Calculated properties

With DFT-PBEsol, we obtain for the Heusler Fe2MnGe (110) surface (t_film = 4.0 Å) a ⟨dNN⟩ of 2.450 angstrom, a height difference between the highest and lowest nuclei in the film of 2.991 angstrom and a shortest interatomic contact of 2.407 angstrom.
With HISS, we obtain for a film with its surfaces parallel to the (110) planes of FeLiCs2Cl6 (≈14 Å thick, Cl → F substitution at the outermost Cl sites) an electron affinity (EA) of 4.24 eV.